Simulation summary

orthorhombic AgCr2N in Pmmn was studied in HSE12 (remark: not the ground state), where its net spin moment equals 1.39 μ_B/atom.